Task: estimate the transition-state theory on r2SCAN+rVV10 result for the reaction SiH2Br2(g) → SiH2Br* + Br* (dissociative adsorption; SiH2Br goes to the Si rest atom and Br to the Si adatom) at an adatom and the nearest rest atom (bare Si and bare Si) on clean Si(111)-2x2, adatom model (A = 1.54 nm² per surface cell) (remark: this method missed its lab check on barriers; a lower path may exist).
Answer: log10 k_ads→TS (k in s⁻¹) at 800 °C 10.9 and log10 k_ads→TS (k in s⁻¹) at 1000 °C 11.1

Task: estimate the B2GP-PLYP-D3(BJ)//ωB97X-D3(BJ) result for the gas-phase dissociative electron attachment e⁻ + NbCl5(NHMe2) → NbCl4(NHMe2) + Cl⁻ (remark: not checked against measurements).
Answer: minimum energy thermochemically required for the reaction at 0 K -0.48 eV

Q: What does r2SCAN + T-matrix and Boltzmann transport give for Ti on Ga's site in zinc-blende GaAs [F-43m] (charge -1, 2 unpaired electrons, no free-carrier scattering, 1e20 defects/cm³) (remark: this method missed its lab check on dopants that give free carriers; the defect's scattering is probably a little low; leaves out scattering by the defect's spin or reorientation)?
A: The lattice thermal conductivity κL at 300 K including only the force-constant perturbation of the defect is 29.4 W m-1 K-1.

Q: What does HSE06-D3(BJ)//r2SCAN+rVV10 give for the reaction O-H* + AlMe3 → O-AlMe2* + CH4 (first ligand exchange) on Ge(100)-(2×1), OH + H on every dimer, non-alternating (all OH on the same side of the dimer row) (A = 1.28 nm² per surface cell) (remark: not checked against measurements)?
A: The energy of adsorption before reaction, with negative values for bound states is -1.50 eV, the reaction energy ΔE, separated reactants → separated products is -2.44 eV, the energy of the separated products relative to the separated reactants, at the best site found is -2.54 eV, the product-complex energy relative to the separated reactants (products adsorbed, not yet desorbed) is -2.65 eV and the product desorption energy is 0.21 eV.